DFT results

TiAu2Al, slab model of the (110) surface, ≈9-Å-thick layer | PBEsol+DMFT | largest long-lived d-shell local moment in the paramagnetic state: 0.942 Bohr magnetons | largest instantaneous d-shell magnetic moment: 1.832 Bohr magnetons | quasiparticle mass enhancement factor m*/mb: 1.732
CdSe (Fm-3m), Er substituting for Cd, 1 in 16 | PBEsol (remark: doubtful) | DOS within ~0.4 eV of EF: 0.290 states/eV per atom | spin polarization near the Fermi level: -62.15 %
Fe6Co2PtNi (P4mm, tetragonal) | PET-OMat-S (machine-learned potential) | Voigt–Reuss–Hill shear modulus: 70.86 GPa | Hill-averaged Young's modulus: 186.5 GPa | elastic modulus C11: 234.7 GPa | elastic modulus C12: 130.5 GPa | elastic modulus C13: 145.0 GPa | elastic modulus C33: 208.3 GPa
Sr2HgP2 (Cmc21) | HSE06 | calculated largest eigenvalue gap in the neighborhood of the Fermi level: 1.040 eV | calculated energy gap between occupied and unoccupied states: 1.040 eV
Pd3Au12In (P4/mmm, tetragonal), In_Pd⁰ (site 1 of 2), 32-atom supercell, elemental reference states | r²SCAN | defect formation enthalpy ΔHf: -0.12 eV
BaMgAgGa (R3m) | PBEsol | cell length a: 4.699 Å | lattice parameter c: 17.17 Å | density ρ: 5.146 g/cm³ | mean nearest-neighbour distance: 2.877 Å | minimum distance between any two atoms: 2.735 Å
Ta2WGe6 (C222), (001) surface, 20.1 Å film | HSE06 (remark: doubtful: it includes the strain energy of another functional's geometry) | surface energy per unit area: 1.73 J/m2
WMoPd4 (P4/mmm), Nb substituting for W, 1 in 9 | MACE-MPA-0 (machine-learned potential) | substitution energy: -0.70 eV
HfTi2V2N5 (I4/mmm, tetragonal) | r2SCAN+SOC | DOS within ~0.2 eV of EF: 0.546 states/eV per atom
RuCoNiAl (100) (I-4m2, tetragonal), slab thickness = 5.4 Å | r²SCAN | DOS within ~0.2 eV of EF: 0.839 states/eV per atom | spin polarization near the Fermi level: -30.74 % | largest local magnetic moment (spin contribution): 1.870 Bohr magnetons
SrMgGe3 (Cmcm), (110) surface, 8.5 Å film | r2SCAN+rVV10 | work function Φ: 2.98 eV
MoIr2, (001) film, about 11 Å thick ({0001} on the underlying hexagonal axes), with Co for the outermost Ir | vdW-DF2 | DOS within ~0.2 eV of EF: 0.996 states/eV per atom | spin polarization near the Fermi level: -14.15 % | largest local magnetic moment (spin contribution): 1.237 Bohr magnetons
VCr3Ru4 (Im-3m, cubic) | SevenNet-l3i5 (machine-learned potential) | Voigt–Reuss–Hill shear modulus: 47.78 GPa | Hill-averaged Young's modulus: 134.0 GPa | highest phonon frequency at q = 0 for the cell used in the calculation: 231.9 cm-1 | νH: 0.403 | longitudinal sound velocity vl (polycrystalline): 5.558 km/s | transverse acoustic velocity vT in polycrystalline form: 2.244 km/s
D019 WIr3 (P6_3/mmc, hexagonal), Pt_W, 1/6 substitution | rev-vdW-DF2 (remark: doubtful: it includes the strain energy of another functional's geometry) | substitution energy: 2.06 eV
NaGaAs (001) (C2/m, monoclinic), slab thickness = 7.1 Å | PBEsol | E_vac − E_VBM: 3.19 eV
Ca2Ir4ZnGa3 (P-4m2) | MACE-MPA-0 (machine-learned potential) | bulk elastic modulus: 106 GPa